formula; space group; theory; remark; calculated band gap [eV]
O3PaRb; Pm-3m, cubic; HSE06; -; 4.97
NdGa3(BO3)4; R32; HSE06; 4f levels left out; 6.64